Calculated properties

interstitial O near the monoclinic HfO$_2$(001)/amorphous SiO$_2$ interface, 2.2 Å into the monoclinic HfO2 from interface 1, bonded to 2 Hf + 1 O at charge +2, bonded to 2 Hf + 1 Si at charge -2 by hybrid DFT (HSE06) (remark: one site in one model; not converged with the cell's size; its depth differs with its charge; this method missed its lab check) => transition level above valence band of monoclinic HfO2 (+2/+1) 1.15 eV, transition level below conduction band of monoclinic HfO2 (+2/+1) 4.54 eV, transition level above valence band of amorphous SiO2 (+2/+1) 1.69 eV, transition level below conduction band of amorphous SiO2 (+2/+1) 5.78 eV